DFT results

With DFT-r2SCAN, we obtain for a freestanding 0.63-nm-thick (110)-oriented thin film of AlRh (Pm-3m, no. 221) (3 layers of atoms, upper face decorated with ordered oxygen adatoms at an areal density of 8 nm⁻²) (remark: not checked against measurements) an adsorption energy per O atom (against ½ O2, negative if bound, without zero-point energy) of -3.15 eV. With PBEsol on rescaled r²SCAN geometries, we obtain for a free-standing 1.07 nm thick (001) film of TiSi2 (Fddd) (with a the shortest axis and c the longest, 5 atomic layers, with 5.1 O atoms/nm² adsorbed in an ordered layer on the top face) (remark: not checked against measurements) an adsorption energy per O atom (against ½ O2, negative if bound, without zero-point energy) of -3.60 eV. Calculations on a freestanding 1.84-nm-thick (010)-oriented thin film of NiSi (Pnma, no. 62) (11 layers of atoms, upper face decorated with ordered oxygen adatoms at an areal density of 3.5 nm⁻²) with PBEsol on rescaled r²SCAN geometries (remark: not checked against measurements) yield an adsorption energy per O atom (against ½ O2, negative if bound, without zero-point energy) of -3.62 eV. With PBEsol on rescaled r²SCAN geometries, we obtain for a freestanding 0.75-nm-thick (110)-oriented thin film of CoSi2 (Fm-3m, no. 225) (4 layers of atoms, upper face decorated with ordered oxygen adatoms at an areal density of 5 nm⁻²) (remark: not checked against measurements) an adsorption energy per O atom (against ½ O2, negative if bound, without zero-point energy) of -3.70 eV. Calculations on a freestanding 1.71-nm-thick (0001)-oriented thin film of Ru (P63/mmc, no. 194) (8 layers of atoms, upper face decorated with ordered oxygen adatoms at an areal density of 7.9 nm⁻²) with PBEsol on rescaled r²SCAN geometries (remark: not checked against measurements) yield an adsorption energy per O atom (against ½ O2, negative if bound, without zero-point energy) of -2.91 eV. Calculations on a free-standing 1.81 nm thick (110) film of MoSi2 (I4/mmm) (8 atomic layers, with 5.6 O atoms/nm² adsorbed in an ordered layer on the top face) with RPBE on rescaled r²SCAN geometries (remark: not checked against measurements) yield an adsorption energy per O atom (against ½ O2, negative if bound, without zero-point energy) of -2.81 eV. Calculations on a freestanding 0.66-nm-thick (111)-oriented thin film of Rh (Fm-3m, no. 225) (3 layers of atoms, upper face decorated with ordered oxygen adatoms at an areal density of 8 nm⁻²) with PBEsol on rescaled r²SCAN geometries (remark: not checked against measurements) yield an adsorption energy per O atom (against ½ O2, negative if bound, without zero-point energy) of -1.93 eV. With PBEsol on rescaled r²SCAN geometries, we obtain for a free-standing 1.15 nm thick (111) film of Al (Fm-3m) (5 atomic layers, with 7.3 O atoms/nm² adsorbed in an ordered layer on the top face) (remark: not checked against measurements) an adsorption energy per O atom (against ½ O2, negative if bound, without zero-point energy) of -4.60 eV. Calculations on a freestanding 0.72-nm-thick (0001)-oriented thin film of TaN (P-6m2, no. 187) (5 atomic layers thick, Ta-terminated top and bottom, top side covered with 6.7 ordered O adatoms per nm²) with RPBE on rescaled r²SCAN geometries (remark: not checked against measurements) yield an adsorption energy per O atom (against ½ O2, negative if bound, without zero-point energy) of -5.04 eV. Calculations on a freestanding 1.07-nm-thick (100)-oriented thin film of Cu (Fm-3m, no. 225) (6 layers of atoms, upper face decorated with ordered oxygen adatoms at an areal density of 7.8 nm⁻²) with PBEsol on rescaled r²SCAN geometries (remark: not checked against measurements) yield an adsorption energy per O atom (against ½ O2, negative if bound, without zero-point energy) of -1.98 eV. With r²SCAN on rescaled PBEsol geometries, we obtain for a freestanding 1.2-nm-thick (110)-oriented thin film of AlCo (Pm-3m, no. 221) (6 layers of atoms, upper face decorated with ordered oxygen adatoms at an areal density of 8.9 nm⁻²) (remark: not checked against measurements) an adsorption energy per O atom (against ½ O2, negative if bound, without zero-point energy) of -3.53 eV. With RPBE on rescaled r²SCAN geometries, we obtain for a free-standing 1.82 nm thick (110) film of NiAl (Pm-3m) (9 atomic layers, with 8.6 O atoms/nm² adsorbed in an ordered layer on the top face) (remark: not checked against measurements) an adsorption energy per O atom (against ½ O2, negative if bound, without zero-point energy) of -3.14 eV. With DFT-r2SCAN, we obtain for a freestanding 1.04-nm-thick (100)-oriented thin film of AlRu (Pm-3m, no. 221) (7 atomic layers thick, Al-terminated top and bottom, top side covered with 5.6 ordered O adatoms per nm²) (remark: not checked against measurements) an adsorption energy per O atom (against ½ O2, negative if bound, without zero-point energy) of -3.29 eV. Calculations on a free-standing 1.11 nm thick (111) film of Ir (Fm-3m) (5 atomic layers, with 7.8 O atoms/nm² adsorbed in an ordered layer on the top face) with RPBE on rescaled r²SCAN geometries (remark: not checked against measurements) yield an adsorption energy per O atom (against ½ O2, negative if bound, without zero-point energy) of -1.33 eV. With DFT-r2SCAN, we obtain for a freestanding 1.75-nm-thick (0001)-oriented thin film of MoP (P-6m2, no. 187) (11 atomic layers thick, Mo-terminated top and bottom, top side covered with 5.5 ordered O adatoms per nm²) (remark: not checked against measurements) an adsorption energy per O atom (against ½ O2, negative if bound, without zero-point energy) of -4.29 eV. With RPBE on rescaled r²SCAN geometries, we obtain for a freestanding 0.67-nm-thick (110)-oriented thin film of W (Im-3m, no. 229) (3 layers of atoms, upper face decorated with ordered oxygen adatoms at an areal density of 7 nm⁻²) (remark: not checked against measurements) an adsorption energy per O atom (against ½ O2, negative if bound, without zero-point energy) of -3.80 eV. With PBEsol on rescaled r²SCAN geometries, we obtain for a freestanding 1.06-nm-thick (110)-oriented thin film of AlIr (Pm-3m, no. 221) (5 layers of atoms, upper face decorated with ordered oxygen adatoms at an areal density of 7.9 nm⁻²) (remark: not checked against measurements) an adsorption energy per O atom (against ½ O2, negative if bound, without zero-point energy) of -3.00 eV.